According to PBEsol ΔSCF on r2SCAN+rVV10 geometries, a surface Al atom (bonded to 3 O, and to N of the adsorbate; 2.2 Å below the adsorbate-free surface's top heavy atom) beside the adsorbed product of the step O-H* + Zr(NMe2)4 → O-Zr(NMe2)3* + HNMe2 on chlorinated (0001) surface of α-Al2O3 carrying 5.1 terminal (singly bonded) Cl and 5.1 bridging OH per nm² (coverage 0.73 per nm²) (remark: its lab check passed, but had no case like this; the product may have lower forms) has an Al 2p3/2 CLS relative to the substrate component of -0.20 eV. At the r2SCAN ΔSCF on r2SCAN+rVV10 geometries level, a surface Al atom (bonded to 3 N, and to Cl of the adsorbate; 1.8 Å below the adsorbate-free surface's top heavy atom) beside intact adsorbed AlMe2Cl on (0001)-oriented AlN with three-quarters of a monolayer of fluorine atoms, referenced to the topmost aluminum layer (coverage 1.00 per nm²) (remark: its lab check passed, but had no case like this; the slab has an unscreened polarization field; the slab's own field lowers the top's lines by roughly 0.55 eV against the substrate's; at best metastable, as a reacted form is lower; a bond of the surface opens) shows an Al 2p3/2 CLS relative to the substrate component of 0.34 eV and an Al 2p3/2 CLS in the initial-state approximation, relative to the substrate peak of 0.23 eV.